Compound  Theory  Remark  Result
one C atom on free-standing monolayer 1H-WS2 with one S vacancy in the upper face  rev-vdW-DF2 on r2SCAN+rVV10 geometries  r2SCAN+rVV10 missed the one such barrier measured; bonds of the sheet break open; partly strain, at r2SCAN+rVV10's lattice constant  energy at the highest point of the path through the sheet, relative to an adatom on the pristine sheet -0.26 eV
single bismuth atom on free-standing graphene with a four-atom vacancy centred on one C with its three neighbours, its 6 edge atoms each bonded to one H  HSE06+rVV10 on r2SCAN+rVV10 geometries  the same calculation in r2SCAN+rVV10 missed its lab check  energy at the most stable site relative to an adatom on the pristine sheet -0.29 eV